Simulation summary

Formula, Symmetry, Theory, Remark, Result
Au2O6RuSc, P2/m, r²SCAN, -, maximum atomic magnetic moment μ_max 1.34 Bohr magnetons; volume magnetization μ0M 0.00 T; absolute spin polarisation at the Fermi level 0.00 %; energy gain of the FM state over the most stable alternative spin configuration -20 meV per magnetic atom
Zr3Co2Pd2In2Sb, I-4m2, BEEF-vdW, the magnetic order is undecided, maximum atomic magnetic moment μ_max 1.38 Bohr magnetons; volume magnetization μ0M 0.14 T; absolute spin polarisation at the Fermi level 10 %; energy gain of the FM state over the most stable alternative spin configuration 4 meV per magnetic atom
Mg7Mo2O10, C2, r2SCAN+U, -, maximum atomic magnetic moment μ_max 1.67 Bohr magnetons; volume magnetization μ0M 0.00 T
As3Au5Fe2, P21/c, r2SCAN+rVV10, the magnetic order is undecided, maximum atomic magnetic moment μ_max 1.55 Bohr magnetons; volume magnetization μ0M 0.00 T; absolute spin polarisation at the Fermi level 0.00 %; energy gain of the FM state over the most stable alternative spin configuration -25 meV per magnetic atom